First-principles data

formula	space group	method	result
CaRhGe3	Cmmm	r2SCAN	unscreened intraband plasma energy 4.28 eV; smallest eigenvalue of the unscreened plasma frequency tensor 3.25 eV; lowest volume plasmon energy Ep 15.54 eV; −Re(ε)/Im(ε) at a wavelength of 633 nm 0.03; percentage of solar radiation absorbed by an opaque slab 45 %; T_vis of a 10 nm film 40 %
RbAcPdO3	C2/m	r2SCAN	Ac 5f orbital occupancy per atom 0.5; occupied Ac 5f band centre relative to the VBM -2.54 eV; O 2p orbital occupancy per atom 4.8; occupied O 2p band centre relative to the VBM -2.73 eV
Ca3Ni2P3	Cmcm	r2SCAN	C44 53.7 GPa; C55 62.2 GPa; C66 39.9 GPa
RbMgMoF6	Imma	r2SCAN+U	μ0M 0.24 T
CrN	Pmmn	r2SCAN	C44 53.8 GPa; C55 63.9 GPa; C66 66.9 GPa
Pt4Ge2Bi3	C2/m	r2SCAN	imaginary dielectric function ε2 (interband only) at 0.5 eV 86; imaginary dielectric function ε2 (interband only) at 0.75 eV 57; imaginary dielectric function ε2 (interband only) at 1 eV 38; imaginary dielectric function ε2 (interband only) at 1.25 eV 37; imaginary dielectric function ε2 (interband only) at 1.5 eV 34; imaginary dielectric function ε2 (interband only) at 2 eV 26
AuScSnSe3	Pnma	r2SCAN+rVV10	atomic volume 24 Å^3/atom
PdTi2S4	C2/m	r2SCAN	intraband plasma frequency 2.01 eV; root mean square (RMS) electron velocity on the Fermi surface 3.49 ×10⁵ m/s; ρ0 × λ 45.0 ×10⁻¹⁶ Ω m²; smallest principal plasma frequency 1.64 eV; Drude plasma energy (maximum over directions) 2.36 eV; resistivity–mean free path product along the best axis 32.5 ×10⁻¹⁶ Ω m²
LaMg3Bi3	P6_3/m	r2SCAN+rVV10	basal-plane hole effective mass 0.89 m0; c-axis hole effective mass 0.11 m0
FrAuNpSe3	Cmcm	r2SCAN+rVV10	electron effective mass m* 4.50 m0
Rb3K2BaBr6	C2/m	r2SCAN+rVV10	mean Bader charge on rubidium atoms 0.81 e; mean Bader charge on potassium atoms 0.83 e; mean Bader charge on barium atoms 1.29 e; mean Bader charge on bromine atoms -0.89 e
Li4PaPu3S8	R-3m	HSE06	computed energy band gap 0.0 eV
Ti2Ni4Ga3	C2/m	r2SCAN	Ga 4p orbital occupancy per atom 2.6; gallium 4p band centre (filled states only, Fermi level at zero) -3.74 eV
ScPd2AgAl2	P-3m1	r2SCAN	Vzz(Sc) -2.18 ×10²¹ V/m²; Sc-site field-gradient asymmetry parameter 0.00; magnitude of the Sc quadrupole coupling constant 11.6 MHz; highest Sc NQR frequency 2.48 MHz; Vzz(Pd) 5.16 ×10²¹ V/m²; Pd-site field-gradient asymmetry parameter 0.00
Ti2WP2	P4/mbm	r2SCAN	intraband plasma frequency 4.62 eV; root mean square (RMS) electron velocity on the Fermi surface 4.91 ×10⁵ m/s; ρ0 × λ 11.8 ×10⁻¹⁶ Ω m²; smallest principal plasma frequency 4.51 eV; Drude plasma energy (maximum over directions) 4.83 eV; resistivity–mean free path product along the best axis 9.88 ×10⁻¹⁶ Ω m²
RaMg2Bi2	P-3m1	r2SCAN+rVV10	computed min. direct gap (incl. SOC) 0.27 eV